Computed values

We ran GGA-PBEsol on a sheet of GeS (+1.2% uniaxial strain in its plane, at right angles to a shortest lattice vector) and found that its a-axis length is 3.711 Å, its nearest-neighbor distance averaged over all atoms is 2.377 Å, its thickness excluding van der Waals radii is 2.436 Å, its minimum distance from S to its nearest neighbors is 2.377 Å, its first-shell S bond distance (max.) is 2.494 Å and its lateral strain ε_lat (in-plane) is -0.633 %.
We ran GGA-PBE on ZrSnO4 (Pnc2) and found that its electron effective mass is 0.55 m_e.
We ran MACE-MPA-0 (machine-learned potential) on Sm2TiAlO6 (P4/mmm) (at 4.5 GPa) and found that its volume is 11.0 Å³ per atom.
As measured, unstrained FeMnAs (Cu2Sb type, P4/nmm) has an ordered moment of 3.6 μB (for Mn, M(II) site, mainly Mn). When FeMnAs (P4₂/nmc, #137) (constrained to the LiMnAs lattice) is calculated with BLYP, the N(E) within ~0.4 eV of E_F is 0.914 states/eV per atom, the degree of spin polarisation around E_F is -50.04 % and the maximum site-projected spin moment is 3.448 μB.
We ran LDA+SOC on Pd₂NiCd (Pmm2, #25) (FM) and found that its total magnetic moment per atom is 0.07 μB per atom.
We ran revPBE+D3(BJ) on wurtzite zinc monoxide (P6₃mc, #186) and found that its lowest ω_opt(Γ) (< 0 if imaginary) is 89.23 cm-1.
Experimentally, unstrained SiO2 (phase not stated) has a band gap of 9.0 eV (300 K). When α-cristobalite SiO2 (P41212) (+2% uniaxial strain along [001]) is calculated with HSE06@PBE, the calculated bandgap is 7.38 eV.
We ran GGA-PBE on Sr₂TiMoO₆ (I4/m, #87) (uniaxial strain ε = -1.5% along [100]) and found that its length of lattice vector c is 7.973 Å, its ρ is 5.538 g/cm³, its nearest-neighbor distance averaged over all atoms is 2.133 Å, its minimum distance from Sr to its nearest neighbors is 2.740 Å, its first-shell Sr bond distance (max.) is 2.875 Å and its average strain perpendicular to the loading direction is 0.410 %.
When Li₂BiAsF₁₂ (P1̄, #2) is calculated with PET-MAD-S 1.6 (machine-learned potential), the formation energy is -2.48 eV per atom.
We ran MACE-MPA-0 (machine-learned potential) on Pb₃C₂Ge (P3m1, #156) and found that its volume is 22.7 Å³ per atom.
We ran r2SCANh on Ti₂Pd₂AlP (R3m, #160) and found that its calculated bandgap is 1.12 eV.
We ran PET-OMAD-S (machine-learned potential) on ordered Ge₀.₂₅Si₀.₇₅O₂ (P3, #143) and found that its volume is 16.3 Å³ per atom.